optB88-vdW//rev-vdW-DF2 predicts that HCO adsorbed on Ru(0001) precovered with 1.3 PhEt per nm² (1.59 nm² cell, PhEt: ethylbenzene) (remark: the same calculation in rev-vdW-DF2 missed its lab check on clean surfaces; an adsorbed state may be short-lived) has a ΔE_form with CH₄, H₂O and H₂ gases as the energy reference of 0.94 eV.